Calculated properties

CuCrO2 (C2/m) (+0.5% biaxial strain in the (001) plane) was studied in DFT-PBEsol, where its largest Cu–ligand distance in the first coordination shell equals 1.838 Å and its (001) out-of-plane strain equals -0.309 %.
K2Au2Zr2PN3 (Fmm2, #42) was studied in PET-OMAD-S (machine-learned potential), where its lowest zone-centre optic mode frequency (negative when imaginary) equals -89.06 cm^-1.
ordered ZnSe0.5Te0.5 (P3m1, #156) was studied in DFT-PBE, where its enthalpy of formation equals -0.55 eV/atom.
cubic zinc telluride (biaxially strained by -3% in the (110) plane) was studied in DFT-PBE (remark: doubtful), where its relative permittivity εr (electronic contribution, averaged over directions) equals 9.012. In the lab, unstrained ZnTe (sphalerite, F-43m) shows an electronic permittivity of 7.28.
paraelectric lithium niobate (R-3c, #167) (biaxially strained by +1.5% in the (0001) plane) was studied in PET-OMat-S (machine-learned potential), where its energy relative to the unstrained structure equals 3.735 meV atom⁻¹ and its average of the two in-plane principal stresses (tension taken as positive) equals 3.529 GPa.
Within PET-OMat-S (machine-learned potential), ordered Ta0.5Nb0.5Co2 (P-6m2, #187) is found to have a lowest zone-centre optic mode frequency (negative when imaginary) of 42.04 cm^-1.
Within vdW-DF-C09, SnGeSeTe (Pmn2_1, #31) (biaxially strained by +3% in the (010) plane) is found to have an electron effective mass of 0.30 mₑ.
Within DFT-PBE, Fe3Co10Ni (P3m1, #156) is found to have an electronic density of states near the Fermi level (within about 0.4 eV) of 1.173 states/eV per atom, a spin polarization P close to the Fermi level of -38.16 % and a maximum local spin moment of 2.196 μB.